- p(2×1)-O/Mo(110) with O at 0.5 ML in 3-fold hollow sites, one impact of a neutral 50 eV Ar atom, incident at 30° from the normal, on a line that passes 0.18 Å from Mo at the top and 1.82 Å from O 1.1 Å above the top, slab at 0 K: r2SCAN molecular dynamics (remark: one trajectory, not a mean) largest depth attained by Ar along the inward normal from the uppermost host atom (negative above it) -1.11 Å, closest-approach distance r_min of the projectile to any molybdenum atom 1.36 Å, closest-approach distance r_min of the projectile to any oxygen atom 1.99 Å, maximum recoil energy of any Mo target atom 32.53 eV, maximum recoil energy of any O target atom 1.07 eV
- silicon (100)-(2×1) whose dimers each carry one OH and one hydrogen, with all OH on one side of the row, one impact of a neutral 25 eV Ar atom, along the surface normal, aiming point 0.1 Å from the uppermost Si atom, trajectory missing H 2.0 Å above the top by 0.97 Å and O 1.5 Å above the top by 0.73 Å, 0 K slab: r2SCAN molecular dynamics (remark: one trajectory, not a mean) largest depth attained by Ar along the inward normal from the uppermost host atom (negative above it) -0.92 Å, closest-approach distance r_min of the projectile to any hydrogen atom 1.73 Å, closest-approach distance r_min of the projectile to any oxygen atom 1.70 Å, closest-approach distance r_min of the projectile to any silicon atom 2.16 Å